alpha-aluminium oxide (R-3c), C atom occupying an Al lattice site neighboring a H interstitial, charge -1, spin 1/2, about C1 symmetry, nucleus: H with 1 C at 1.05 Å, part of the defect, 1.05 Å from the atom with the most spin by PBEsol on HSE06 geometries (remark: this charge is never the stable one) => isotropic ¹H hyperfine coupling a -12.5 MHz, axial ¹H hyperfine coupling b (A∥ = a + 2b) 19.4 MHz, net spin on the atom (in its Voronoi cell) 0.028 electrons
Ga (single atom) / free-standing pristine 1L 1H-MoS2, at the site where it adsorbs by r²SCAN+rVV10 (remark: this method missed its lab check) => distance from the sheet's mid-plane 3.42 Å
the reaction CH3Cl* → CH3* + Cl* on Si-terminated IrSi(011) (axes b < a < c) by rev-vdW-DF2 (remark: not checked against measurements) => reaction energy (each species adsorbed separately) -1.98 eV
Cl-transfer step from adsorbed AlHCl to the Ni(111) surface, AlHCl* → AlH* + Cl* by rev-vdW-DF2 => Al-Cl distance in the transition state (breaking bond) 2.45 Å, magnitude of the transition state's imaginary frequency (rigid slab) 56 cm-1, net Bader charge on the adsorbate in the transition state 0.62 e, zero-point correction to the forward barrier -0.01 eV
a-In–Ga–Zn–O with cation ratio In:Ga:Zn = 1:3:2, Ga atom (bonded to 4 O; 3.58 Å from the defect) at an O vacancy holding two H (charge +2; as one H on metal and a hydroxyl; the missing O was bonded to 2 Ga and 1 Zn; nearest metals Ga at 1.7 Å, Zn at 1.9 Å, Ga at 2.5 Å, Ga at 3.1 Å and In at 3.5 Å) by HSE06 on r²SCAN geometries (remark: such values missed their lab check; a learned potential made the glass) => quadrupole coupling C_Q of ⁷¹Ga 17.9 MHz
the reactant complex of the gas-phase insertion MoH2Cp2 + SiCl2 → MoH(SiHCl2)Cp2, singlet by PW6B95-D3(BJ)//ωB97X-D3(BJ) (remark: not checked against measurements) => enthalpy at 298 K relative to the separated reactants -75.5 kJ/mol
gaseous MoCp(CO), name: carbonyl(cyclopentadienyl)molybdenum by ωB97X-D3(BJ) (remark: a ground state's spin is unsure) => Hirshfeld charge on the Mo atom 0.40 e, Hirshfeld charge on the cyclopentadienyl ligand -0.13 e, Hirshfeld charge on the carbonyl ligand -0.27 e, Hirshfeld spin population on the Mo atom 0.92, Hirshfeld spin population on the cyclopentadienyl ligand 0.12, Hirshfeld spin population on the carbonyl ligand -0.03
ordered Hf0.5Zr0.5O2 (Pc), F atom occupying an O lattice site neighboring a H interstitial, ordered phase of the alloy, minimum-energy defect configuration at each q by HSE06 (remark: not checked against measurements) => transition level above valence band (0/-2) 5.09 eV, pressure coefficient of the transition level's height above the valence band (0/-2) 13 meV/GPa, pressure coefficient of the transition level's depth below the conduction band (0/-2) -2 meV/GPa
Ir (iridium) (Fm-3m), (335) face, vicinal to (111), no surface reconstruction by RPBE on rescaled PBEsol geometries (remark: not checked against measurements) => work function 5.17 eV; vs measured: Ir (fcc (A1), Fm-3m): work function 5.4 eV
amorphous InGaZnO4 (cooled at 270 K/ps), O atom (neighbours In at 2.07 Å (which has 6 O), In at 2.07 Å (4 O), In at 2.17 Å (6 O); 3.09 Å from the defect) at an O vacancy (charge +1; the missing O was bonded to 1 In, 1 Ga and 2 Zn; nearest metals Ga at 1.9 Å, In at 2.2 Å, Zn at 2.4 Å, Zn at 2.6 Å and Ga at 3.4 Å) by HSE06 on r²SCAN geometries (remark: a learned potential made the glass; this form is never the stable one in HSE06) => net s spin on the atom (in its PAW sphere) 0.004 electrons, net p spin on the atom (in its PAW sphere) 0.042 electrons
amorphous In-Ga-Zn oxide (In:Ga:Zn = 2:3:1), In atom (neighbours O at 2.11, 2.14, 2.31, 2.41 and 2.57 Å; nearest metal Zn at 3.01 Å; 1.86 Å from the defect) with the most spin in its sphere at an O vacancy (charge +1; the missing O was bonded to 2 In, 1 Ga and 1 Zn; nearest metals In at 1.9 Å, Zn at 2.2 Å, In at 2.4 Å, Ga at 2.6 Å and Ga at 3.7 Å) by LAK on r²SCAN geometries (remark: not checked against measurements; a learned potential made the glass; it may ionize in a larger cell; the isotropic part lacks core polarization; this form is never the stable one in HSE06) => isotropic ¹¹⁵In hyperfine coupling 6068 MHz, principal ¹¹⁵In hyperfine value (smallest in size) 5987 MHz, principal ¹¹⁵In hyperfine value (middle in size) 5988 MHz, principal ¹¹⁵In hyperfine value (largest in size) 6229 MHz
F on O's site in amorphous In-Ga-Zn oxide (In:Ga:Zn = 2:1:1), at an O site originally bonded to Ga at 1.83 Å, Ga at 1.88 Å, In at 2.12 Å by r2SCAN (remark: a learned potential made the glass; not checked against measurements; one site in one model; in a larger cell the conduction band may take its electrons) => transition level below conduction band (+1/-1) -1.06 eV